formula & symmetry & system & method & result \\
\hline
Hf4C3O & Cmmm & - & the RPA on formation and cohesion (on r2SCAN's orbitals) & RPA atomization energy per atom 7.66 eV per atom; compound formation energy from RPA total energies -1.52 eV per atom \\
Ca2SbH & P4/nmm & - & r²SCAN & shear modulus 34 GPa; tensile modulus 81 GPa \\
Ti3VGa2N2 (10-12) surface & P3m1 & - & r²SCAN & surface energy per unit area 1.99 J/m^2 \\
LaAgNb2O7 (2 0 1) surface & P4/mmm & - & r²SCAN & surface energy per unit area 0.80 J/m^2 \\
Lu2Se2S & Immm & - & r2SCAN+rVV10 & computed minimum direct energy gap 1.73 eV \\
ZnRh2O4 & Fd-3m & - & r²SCAN & formation enthalpy -1.15 eV per atom \\
Pt2SnSb2Te & Pm & spin-unpolarized & r²SCAN & computed electronic band gap 0.00 eV \\
MgMo2O4 & Fd-3m & - & r2SCANh & maximum local magnetic moment 1.58 Bohr magnetons; magnetization 0.00 T \\
Cd5TeS4 & I-4m2 & - & r²SCAN & bulk modulus 56 GPa \\
SiPN3 & P2_1 & - & derived from r2SCAN and from diffusion Monte Carlo on cohesion (with LDA's fixed nodes) & DMC atomization energy per unit volume 0.474 eV/Å³ \\
CaVO2 & R-3m & - & r2SCAN+DMFT at 600 K, paramagnetic & largest dynamically screened local magnetic moment along a single axis in the paramagnetic phase (DMFT) 2.91 Bohr magnetons \\
Zr2ZnN & P63/mmc & - & r²SCAN & bulk modulus 137 GPa \\
Cd3Te2Se & P3m1 & - & HSE & computed minimum direct energy gap 1.14 eV \\
Bi12SnO20 (1 1 1) surface & I23 & - & r²SCAN & surface energy per unit area 0.56 J/m^2 \\
Sc3Co8Sn & P3m1 & - & r²SCAN & atomic volume 13.8 Å3/atom \\
Mn3Pt & P63/mmc & (20-21) surface & r²SCAN & E_vac − EF 4.23 eV \\